Ag2GaBSe4 [I-4] by DD-r2SCANH with spin-orbit coupling -> excess of the least direct gap over the band gap by DD-r2SCANH 0.01 eV
ordered Ga₀.₂₅Al₀.₇₅N [Pm] by DD-r2SCANH with spin-orbit coupling -> excess of the least direct gap over the band gap by DD-r2SCANH 0.00 eV
ordered Mg₀.₂₅Zn₀.₇₅S [P4̄3m] by DD-r2SCANH with spin-orbit coupling -> excess of the least direct gap over the band gap by DD-r2SCANH 0.00 eV
Y₂Ti₃O₉ [Pnma] by DD-r2SCANH with spin-orbit coupling -> excess of the least direct gap over the band gap by DD-r2SCANH 0.03 eV